First-principles data

C3H3BrO2 (space group Cmc21), at 1 GPa / OFR2 / onset of strong absorption (10 per μm): 2.995 eV / reflectance at 589 nm: 12.58 % / refractive index at 589 nm: 2.099 / extinction coefficient at 589 nm: 0.000 / refractive index at 193 nm: 1.359 / extinction coefficient at 193 nm: 0.415
tetragonal NbCo3 (space group I4/mmm), at 1.5 gigapascals / GGA-PBEsol / lattice constant a: 3.588 Å / lattice constant c: 7.225 Å / density: 9.631 g/cm³ / mean distance to the nearest neighbour: 2.537 Å / shortest distance from Nb to its first shell of neighbours: 2.537 Å / longest distance from Nb to its first shell of neighbours: 2.546 Å